Ba<sub>2</sub>RuGaO<sub>6</sub> [Fm-3m] by r2SCAN (remark: not the ground state) -> volume per atom 12.7 Å³ per atom